Computed values

- CsAgCdSe2 [I-4m2, tetragonal], on the lattice of CsAgCdTe2: HSE06 hybrid DFT calculated bandgap 1.51 eV
- GeAsSe [Pnna, orthorhombic], +3% uniaxial strain along [100]: TPSSh calculated bandgap 2.09 eV
- C7H7BrN2O [P-1]: DFT-LDA calculated bandgap 2.32 eV
- Ta7CrAu4 [I4mm, tetragonal]: HISS calculated bandgap 0.00 eV